* CH3I adsorbed on Ru(0001): rev-vdW-DF2 shortest bond from adsorbate I to surface Ru 2.70 Å, longest C-H bond length within the adsorbate 1.10 Å, C-I bond length within the adsorbate 2.24 Å